- CH2CHNCCH2* → CH2CNCCH2* + H* on Co/Si-terminated CoSi2(110): r2SCAN+rVV10//rev-vdW-DF2 (remark: the same calculation in rev-vdW-DF2 missed its lab check) TS energy vs. gas-phase reactant -2.64 eV
- bare GaN(10-10), ordered monolayer of C6H6O (R-OH → RO* + H*, R = phenyl, H* on a surface anion), 4.06 molecules per nm², 2 per cell: optB88-vdW on rev-vdW-DF2 geometries (remark: this kind of calculation missed its lab check; such changes were mostly too negative) coating-induced work function change Δφ from the vacuum level shift under flat-band conditions -0.40 eV
- Co adatom at a close-packed V(110) step: transition-state theory on RPBE with PBEsol's prefactor (remark: the same calculation in r2SCAN+rVV10 missed its lab check on barriers; the adatom is metastable, as it's lower once it enters or rearranges the surface; functionals disagree on its spin) edge-diffusion jump rate per path along the base of the step at 25 °C 1.1e+07 s⁻¹, edge-diffusion jump rate per path along the base of the step at 100 °C 1.4e+08 s⁻¹, edge-diffusion jump rate per path along the base of the step at 250 °C 2.3e+09 s⁻¹, edge-diffusion jump rate per path along the base of the step at 400 °C 1.1e+10 s⁻¹
- a shorted capacitor of polar (Pca21) Hf0.5Zr0.5O2 (111) between Ru(0001) electrodes, 6 cation planes thick, ordered alloy, hcp Ru strained to fit the film, abrupt single-domain model, polarization counted from cubic fluorite, polarized from bottom to top, with one O vacancy just under cation plane 6 from the bottom (by its place in the cubic fluorite), on a site that is fourfold in the bulk, one per 45 Å², neutral cell, planes counted from the interface that the polarization points away from: r2SCAN+rVV10 (remark: not checked against measurements; the vacancy moved to another sort of site, and these values are for that one) DOS(E_F) of cation plane 1 0.094 per eV per cation, DOS(E_F) of cation plane 2 0.0055 per eV per cation, DOS(E_F) of cation plane 3 0.00026 per eV per cation, DOS(E_F) of cation plane 4 0.00047 per eV per cation, DOS(E_F) of cation plane 5 0.0092 per eV per cation, DOS(E_F) of cation plane 6 0.19 per eV per cation
- In-Zn-O in the amorphous phase (In:Zn at. ratio 1:3), O atom (bonded to 1 In and 3 Zn; 2.99 Å from the defect) at an O vacancy holding one H (charge -1; as H on metal; the missing O was bonded to 1 In and 3 Zn; nearest metals In at 1.7 Å, Zn at 1.9 Å, Zn at 2.0 Å, Zn at 2.2 Å and Zn at 3.1 Å): LAK on r2SCAN geometries (remark: such values missed their lab check; a learned potential made the glass; it may ionize in a larger cell; metals trap two of the electrons, and in HSE06 such forms are almost never as stable as charge +1) ¹⁷O NMR quadrupolar coupling parameter C_Q -1.92 MHz
- hydroxylated monoclinic HfO2(001) surface bearing 7.6 bridging OH per nm², reaction O-H* + (O)2Zr(C5H5)(NMe2)* → (O)3Zr(C5H5)* + HNMe2 (later ligand exchange; following O-H* + ZrCp(NMe2)3 → O-Zr(C5H5)(NMe2)2* + HNMe2 and then O-H* + O-Zr(C5H5)(NMe2)2* → (O)2Zr(C5H5)(NMe2)* + HNMe2; the grafted Zr is bonded to three O of the surface), 1.06 nm² cell: RPBE//r2SCAN+rVV10 (remark: not checked against measurements) reaction energy ΔE with the products at infinite separation 0.39 eV, reaction energy to the infinitely separated products, at the most favorable site found -1.08 eV, surface reaction energy before desorption of the gaseous product 0.08 eV, desorption energy of the gaseous byproduct 0.31 eV
- the reaction Mo((CH3)3CN)2(N(CH3)2)2* → Mo((CH3)3CN)2(CH3NCH2)(N(CH3)2)* + H* on Mo(110) precovered with 14.3 Al per nm², 1.75 nm² cell: harmonic transition-state theory on RPBE//rev-vdW-DF2 (remark: may be too fast, as any rise to the separated fragments isn't counted; the reactant is unbound in this method, so this means little) log₁₀ of the forward rate constant k_f (s⁻¹) at 200 °C 2.0, log₁₀ of the forward rate constant k_f (s⁻¹) at 300 °C 4.0, log₁₀ of the forward rate constant k_f (s⁻¹) at 400 °C 5.4
- hydroxylated alpha-Al2O3 (0001) surface with 15.3 bridging OH groups per square nanometre, reaction O-H* + Ni(acac)2 → O-Ni(acac)* + Hacac (first ligand exchange), 1.37 nm² cell: r2SCAN+rVV10 (remark: not checked against measurements; a structure isn't fully relaxed) energy of adsorption before reaction, with negative values for bound states -1.64 eV
- zircon-type ZrSiO4, defect pair of an oxygen vacancy and an oxygen vacancy, charge +1, spin 1/2, about C2v symmetry, nucleus: O with 1 Si at 1.63 Å and 2 Zr at 2.05 to 2.29 Å, 5.52 Å from the atom with the most spin, mean of 2 alike: r2SCAN on HSE06 geometries (remark: in a test radical the isotropic part was over 25% off the all-electron value) isotropic part of the ¹⁷O hyperfine tensor -6.66 MHz, ¹⁷O dipolar hyperfine coupling T (A∥ = a_iso + 2T) -0.56 MHz
- ferroelectric LiTaO3, nickel replacing lithium: DD-RSH-CAM (remark: this charge state isn't settled) nearest-neighbour Ni–O distance, charge state -1 2.01 Å, displacement of Ni from the lattice site in charge state -1 0.57 Å
- a Ge dangling bond (backed by three O) near the interface of GeO2 on Ge(110), 2.0 Å into the amorphous GeO2 from interface 2, total charge 0, reaction: Ge• + H2 → Ge-H + H: LC-ωPBE + transition-state theory with a kT/h prefactor (remark: one path at one site in one model; not checked against measurements) log10(k_f/s⁻¹) with zero-point energy correction at 125 °C 0.9, log10(k_f/s⁻¹) with zero-point energy correction at 400 °C 6.0
- reaction Ru(C6H6)(chd)* → Ru(chd)* + C6H6* on Al-terminated RuAl(100) precovered with 6.2 CH3 per nm², 1.61 nm² cell, chd: 1,3-cyclohexadiene: r2SCAN+rVV10//rev-vdW-DF2 (remark: the same calculation in rev-vdW-DF2 missed its lab check on clean surfaces' barriers; the clean surface's value is doubtful) TS energy shift, covered minus clean surface, gas-referenced -0.33 eV
- reaction Ni(dmap)2(g) + 2 Al(C2H5)3(g) → Ni(s) + 2 Al(C2H5)2(dmap)(g) + 2 C2H4(g) + H2(g), dmap: 1-dimethylamino-2-propoxide: r2SCAN+rVV10//rev-vdW-DF2 (remark: this method missed its lab check, putting depositions too far uphill) electronic reaction energy ΔE_r -2.20 eV, reaction free energy at 200 °C with each gas at 1 bar -3.52 eV, reaction free energy at 300 °C with each gas at 1 bar -3.75 eV, reaction free energy at 400 °C with each gas at 1 bar -3.98 eV
- C at the coincidence interface of Ru(0001) with β-Si3N4(0001), one solute atom per 1.58 nm², matched at 25:3 surface cells, rotated by 30°, Si3N4 strained by 2.6% and 2.6%: RPBE (remark: the same calculation in r2SCAN missed its lab check; an idealized interface, with no sites tried inside the Si3N4; the fracture surfaces are metastable; includes a transfer of charge that parted faces wouldn't have) free-surface minus interface segregation energy per solute atom (Rice-Wang, negative = embrittling), with the solute on the Si3N4 fracture surface 0.80 eV
- [La(C2H4O7P2)(H2O)5]⁻(aq), dodecahedral, singlet, ligand bound by 3 phosphoryl O, protonated at alcohol O; ligand, in any protonation state: 1-hydroxyethane-1,1-diphosphonate: ωB97M-V/SMD//B3LYP-D4 with 12 explicit outer waters total charge on the outer waters from IAO population analysis -0.32 e
- Pca2_1 ZrO2 (010) slab in vacuum (6 cation layers), polar axis c, 2×1 cell, bare, doped with 2 Gd for Zr and 1 O vacancy per 54 Å² cell, dopants in the outermost cation layer: r2SCAN+rVV10 (remark: not checked against measurements; the k-mesh can miss a band edge; 4f levels left out) depth of the valence band maximum below the vacuum level of the face near the dopants 6.36 eV, ionization potential on the side away from the dopants 7.99 eV, electron affinity (EA) at the face closest to the dopants 2.52 eV, depth of the conduction band minimum below the vacuum level of the far face 4.15 eV, calculated band gap (counting any surface states) 3.8 eV
- amorphous 1:4:1 indium-gallium-zinc oxide, O atom (of a hydroxyl; neighbours Ga at 1.84 Å (which has 4 O), Zn at 2.05 Å (4 O); H at 0.981 Å; 0.98 Å from the defect) at interstitial H (charge +1; as a hydroxyl; nearest metals Ga at 2.4 Å, Zn at 2.5 Å, Ga at 3.1 Å, Ga at 3.2 Å and Ga at 3.3 Å), 1 eV broadening, energy scale calibrated to ZnO's measured peak: r2SCAN with half a core hole (remark: not checked against measurements; a learned potential made the glass; includes a lasting rearrangement of the glass) σ_peak (O K-edge absorption, 1st of 2 peaks) 1.24 Mb, cross section at the 2nd of 2 maxima in the O K-edge NEXAFS 1.47 Mb
- In-Ga-O in the amorphous phase (In:Ga at. ratio 1:5), O atom (bonded to 1 In and 3 Ga; to 1 In and 2 Ga without the defect; 3.89 Å from the defect) at an O vacancy (charge +2; the missing O was bonded to 3 Ga; nearest metals Ga at 2.1 Å, Ga at 2.3 Å, Ga at 2.7 Å, Ga at 2.7 Å and Ga at 3.8 Å): DFT (r2SCAN) (remark: not checked against measurements; a learned potential made the glass; without the cell's charged background, about 0.2 eV higher per unit of positive charge; with the core hole its sign may differ) initial-state oxygen 1s core-electron binding energy minus its mean value in the film without defects 0.16 eV, O 1s binding energy shift without final-state effects, relative to the same atom in the absence of the defect 0.21 eV
- AlN, defect pair of yttrium replacing aluminum and magnesium replacing aluminum, charge 0, spin 1/2, about Cs symmetry, nucleus: Al with 4 N at 1.85 to 1.88 Å, 1.87 Å from the atom with the most spin, mean of 2 alike: r2SCAN on HSE06 geometries (remark: the isotropic part lacks core polarization) isotropic hyperfine parameter a for ²⁷Al -24.0 MHz, ²⁷Al dipolar hyperfine coupling b (A_∥ = a_iso + 2b) 0.49 MHz
- VSi2 (space group P6222), S trapped at a vacancy of Si, S next to 5 V and 7 Si: RPBE on rescaled r2SCAN geometries (remark: not checked against measurements) binding energy of interstitial sulfur to the vacancy excluding ZPE (positive for attraction) 6.41 eV, S–vacancy binding energy (relative to interstitial S, positive for attraction, with r2SCAN ZPE correction) 6.42 eV
- Si_2Ge≡Ge• dangling bond with added F, near the SiO2/relaxed Si0.5Ge0.5(001) interface, 0.9 Å into the Si0.5Ge0.5 from interface 1: hybrid DFT (HSE06) (remark: one site in one model; the passivant doesn't stay bonded at the defect; the defect moves or rebonds away from this site) net spin magnetic moment in charge state -1 1 μB, shortest interatomic distance from the F atom to a bonded neighbour, Si, charge state -1 1.668 Å, IAO partial charge on F (charge state -1) -0.58 e, highest Hirshfeld atomic spin density, on Ge, q = -1 0.56 μB
- unpassivated (010) face of β-Ga2O3, ordered monolayer of the alcohol C18H38O (R-OH → RO* + H*, R = octadecyl, H* on a surface anion): rev-vdW-DF2 (remark: this kind of calculation missed its lab check; at one density or more, includes a rearrangement of the surface) most favourable monolayer density in terms of energy per molecule (of 1.46, 2.91 and 4.37) 1.46 molecules/nm²
- fluorinated anatase TiO2(101) carrying 10.3 F/nm², reaction Ti* + 4 F* + 4 HCOOH(g) → Ti vacancy + Ti(HCOO)4(g) + 4 HF(g) at a top Ti atom (originally bonded to 4 O and 2 F), 1.16 nm² cell: HSE06-D3(BJ)//r2SCAN+rVV10 (remark: r2SCAN+rVV10 missed its lab check on which materials etch) overall reaction energy per atom removed 5.38 eV
- regular Si-Si bond with added 2 F near the interface of SiO2 on relaxed Si0.25Ge0.75(001), 0.7 Å into the Si0.25Ge0.75 from interface 2: hybrid DFT (HSE06) (remark: one site in one model; shallow levels aren't counted) stable charge from the valence band maximum to the conduction band minimum of Si0.25Ge0.75 0.00 e
- bixbyite Y2O3, defect pair of zirconium replacing yttrium and silicon replacing yttrium, in its lowest form at each charge: hybrid DFT (HSE06) (remark: not checked against measurements) relaxation volume ΔV_rel of the 0 charge state -9.0 Å³, min. slope of formation energy vs. (001) biaxial tensile strain across orientational variants of the defect, charge 0 18 meV/%, (dE_f/dε_∥)_max over orientations, (001) biaxial strain, tension positive, q = 0 131 meV/%, strain sensitivity of the defect formation energy under [110] uniaxial tensile stress, signed minimum over orientations (q = 0) -46 meV/%, rate of change of the formation energy with uniaxial-stress tensile strain along [110], q = 0, highest value over orientations 128 meV/%
- α-cristobalite SiO2(101) slab with 4.9 single Si–OH groups per square nanometer of surface, reaction B-O-H* + TiCl4 → B-O-TiCl3* + HCl (next cycle's ligand exchange; following O-H* + BCl3 → O-BCl2* + HCl and then O-BCl2* + H2O → O-BCl(OH)* + HCl and then O-BCl(OH)* + H2O → O-B(OH)2* + HCl; the grafted B is bonded to one O of the surface), 1.63 nm² cell: rev-vdW-DF2//r2SCAN+rVV10 (remark: r2SCAN+rVV10 missed its lab check on barriers) barrier height ΔE‡ referenced to the adsorbed reactant state 0.78 eV, energy of the activated complex with the isolated reactants taken as zero 0.26 eV, backward activation energy from the adsorbed product complex 0.29 eV, overall kinetic barrier (largest E_later − E_earlier over all pairs of states, counting desorption) 0.82 eV
- bond cleavage in N2H4* yielding NH2NH* and H* on the (111) facet of Rh after preadsorption of 1.9 C5H4Et per nm², 1.57 nm² cell: harmonic transition-state theory on RPBE//rev-vdW-DF2 log₁₀ of the forward rate constant k_f (s⁻¹) at 200 °C 2.1, log₁₀ of the forward rate constant k_f (s⁻¹) at 300 °C 3.9, log₁₀ of the forward rate constant k_f (s⁻¹) at 400 °C 5.1, lg(k_rev/s⁻¹) at 300 °C, site-normalised, unit coverages 3.2
- Al3Sc (space group Pm-3m, no. 221), randomly distributed substitutional Cu on Al sites, 2.9 per 100 lattice sites, or 4% of the Al sites, atoms at rest, averaged over directions: PBEsol + Kubo-Greenwood ρ_res 9.9 uOhm cm, concentration-normalised residual resistivity of the defects 3.4 μΩ cm per % of sites
- HfZrO4 (space group Pc), F on O's site next to Ta on Hf's site, an ordered alloy, in its lowest form at each charge: DFT (r2SCAN) (remark: the pair may not be bound; its two charges lie on unlike sites or axes; not checked against measurements) charge-state transition level (+1/-2) referenced to the VBM 4.08 eV, pressure derivative of the (+1/-2) level position above the valence-band maximum 10 meV/GPa, pressure coefficient of the (+1/-2) transition level relative to the conduction band, as depth below the CBM 3 meV/GPa
- gaseous ScH(NHMe)2, name: hydridobis(methylamido)scandium: binary-encounter-Bethe (BEB) theory on G0W0 levels//ωB97X-D3(BJ) (remark: not checked against measurements) total electron-impact ionization cross section at 10 eV 0.463 Å², total electron-impact ionization cross section at 12 eV 1.56 Å², total electron-impact ionization cross section at 15 eV 3.50 Å², total electron-impact ionization cross section at 20 eV 7.15 Å², total electron-impact ionization cross section at 30 eV 12.0 Å², total electron-impact ionization cross section at 50 eV 15.7 Å²
- 4H-SiC (space group P6_3mc, no. 186), defect pair of titanium replacing silicon and antisite silicon on the carbon sublattice, 4H polytype, charge +3, Cs symmetry, local vibrational mode: the 2nd highest of 6, mostly of atoms other than the defect's Si, in a phonon gap: DFT (r2SCAN) (remark: its lab check passed, but had no case like this; the ground state's spin is unsure) wave number within the harmonic approximation 710 cm^-1
- V_Ga near the Al2SiO5/GaN(0001) interface, 1.5 Å into the GaN from interface 2, the N face, (000-1), of GaN against Al2SiO5, at a site bonded to 4 N: hybrid DFT (HSE06) (remark: one site in one model; a metastable level; this method missed its lab check; includes rebonding) vertical charge transition level above the GaN VBM (charge 0 → -1) 2.52 eV, relaxation energy after the vertical transition from charge 0 to -1 1.08 eV, vertical charge transition level above the GaN VBM (charge -1 → 0) 0.67 eV, relaxation energy after the vertical transition from charge -1 to 0 0.78 eV, ΔQ between the relaxed geometries of charge states 0 and -1 3.0 amu^½ Å